HSE06 ΔSCF on r2SCAN geometries run on amorphous indium gallium zinc oxide with an atomic ratio of In:Ga:Zn = 1:2:1, O atom (neighbours Ga at 1.89 Å (which has 4 O), Ga at 1.92 Å (3 O), Ga at 1.98 Å (5 O); 2.08 Å from the defect) at an O vacancy holding one H (charge -1; as H on metal; the missing O was bonded to 3 Ga; nearest metals Ga at 1.4 Å, Zn at 2.0 Å, Ga at 2.3 Å, Zn at 3.0 Å and Ga at 3.2 Å) (remark: not checked against measurements; a learned potential made the glass; metals trap two of the electrons, and in HSE06 such forms are almost never as stable as charge +1; without the cell's charged background, about 0.2 eV higher per unit of positive charge) finished: O 1s core-level binding energy shift relative to the O average in the defect-free film = 0.30 eV
DD-r2SCAN run on zincblende Si₀.₅Ge₀.₅ [F4̄3m], vanadium interstitial defect, atomically ordered alloy, net magnetization 3 μB/cell (q = +2), 4 μB/cell (q = +1) (remark: such values missed their lab check) finished: structural relaxation energy of the q = +2 state from the atomic positions of the q = +1 state = 0.01 eV, dimensionless Huang–Rhys coupling constant S for the defect relaxing in charge state +2 from its charge +1 geometry = 0.60, effective harmonic phonon energy of the q = +2 potential energy curve in the +2/+1 configuration coordinate diagram = 23 meV, structural relaxation energy of the q = +1 state from the atomic positions of the q = +2 state = 0.01 eV, dimensionless Huang–Rhys coupling constant S for the defect relaxing in charge state +1 from its charge +2 geometry = 0.61, effective harmonic phonon energy of the q = +1 potential energy curve in the +2/+1 configuration coordinate diagram = 23 meV